Simulation summary

polar orthorhombic (Pca21) Hf0.5Zr0.5O2 with Ga on 6.25% of the cation sites and compensating vacancies on 1.56% of the O sites, stress-free, one quasi-random Hf15Zr15Ga2O63 cell, single domain, axis 1 the long one and 3 along the polarization as counted from fluorite by r2SCAN+rVV10 (remark: not checked against measurements) => elastic constant C11 338 GPa, elastic constant C22 392 GPa, elastic constant C33 397 GPa, elastic constant C23 133 GPa, elastic constant C13 104 GPa, elastic constant C12 134 GPa
vacancy-compensated Be-doped Pca2₁ Hf<sub>0.5</sub>Zr<sub>0.5</sub>O<sub>2</sub>, Be on 3.12% of cation sites and vacancies on 1.56% of O sites, (001) film at +2% biaxial strain, one quasi-random Zr16Hf15BeO63 cell, single domain, axis 1 the long one and 3 along the polarization as counted from fluorite by DFT-LDA (remark: not checked against measurements) => elastic constant C11 306 GPa, elastic constant C22 366 GPa, elastic constant C33 339 GPa, elastic constant C23 112 GPa, elastic constant C13 95 GPa, elastic constant C12 104 GPa